DFT results

1. rhombohedral SnSTe (R3m): TM D(E) averaged from about 0.4 eV below to about 0.4 eV above E_F 0.266 states/eV per atom
2. rhombohedral Nb₂Ta₂HfC₅ (R-3m), Ti(Ta) center, 1/8 substitution: HSE06 hybrid DFT D(E) averaged from about 0.4 eV below to about 0.4 eV above E_F 0.237 states/eV per atom
3. orthorhombic Co₄AsSb₃ (Pmm2), neutral Asᵢ center, 32-site supercell: rVV10 (remark: doubtful: a label or description may not fit the structure that was computed) D(E) averaged from about 0.4 eV below to about 0.4 eV above E_F 0.663 states/eV per atom
4. orthorhombic IrV₂WO₈ (Imm2), neutral Va(O) center (site 2 of 4), 36-site supercell: HSE06 hybrid DFT D(E) averaged from about 0.4 eV below to about 0.4 eV above E_F 0.011 states/eV per atom, net spin magnetic moment per cell 9 μB, highest spin moment of any atom 1.528 μB
5. SrCaMg8Ge6 (I4/mmm): rVV10 D(E) averaged from about 0.4 eV below to about 0.4 eV above E_F 0.208 states/eV per atom
6. tetragonal Co₅Fe₄ (I4/mmm), Ru(Fe) center, 1/12 substitution: r2SCAN meta-GGA D(E) averaged from about 0.4 eV below to about 0.4 eV above E_F 0.588 states/eV per atom, spin polarization near the Fermi level -52.75 %, net spin magnetic moment per cell 61.46 μB, highest spin moment of any atom 3.013 μB
7. orthorhombic IrTa (Pmma), W(Ir) center (site 1 of 2), 8.33% W substitution: HSE06 hybrid DFT D(E) averaged from about 0.4 eV below to about 0.4 eV above E_F 0.578 states/eV per atom
8. hexagonal LaMg₂ (P6₃/mmc), neutral La(Mg) center (site 2 of 2), 36-site supercell: N12-SX D(E) averaged from about 0.4 eV below to about 0.4 eV above E_F 0.830 states/eV per atom
9. cubic AlCo₄Nb (F-43m): DFT-LDA D(E) averaged from about 0.4 eV below to about 0.4 eV above E_F 1.188 states/eV per atom, highest spin moment of any atom 0.000 μB
10. tetragonal VHf₂Ge₂ (P4/mbm): HSE06 hybrid DFT D(E) averaged from about 0.4 eV below to about 0.4 eV above E_F 0.405 states/eV per atom, second-order elastic constant C11 -175.9 GPa, second-order elastic constant C12 558.0 GPa, second-order elastic constant C13 102.1 GPa, second-order elastic constant C33 256.3 GPa, second-order elastic constant C44 126.2 GPa
11. tetragonal NiTeO (P4/nmm): DFT-LDA D(E) averaged from about 0.4 eV below to about 0.4 eV above E_F 0.768 states/eV per atom
12. monoclinic VNbSb₄ (Cm), Ta(Nb) center, 1/6 substitution: DFT (PBEsol) D(E) averaged from about 0.4 eV below to about 0.4 eV above E_F 0.353 states/eV per atom